Simulation summary

compound	method	Hill shear modulus [GPa]	Hill-averaged Young's modulus [GPa]	elastic constant C11 [GPa]	elastic constant C12 [GPa]	elastic constant C44 [GPa]	experiment
ideal beta-cristobalite GeO₂	PET-MAD-S 1.6 (machine-learned potential)	35.48	97.45	152.4	116.2	55.50	GeO2 (amorphous): Young's modulus 43.1 GPa; GeO2 (amorphous, vitreous): shear modulus 18.1 GPa (298 K)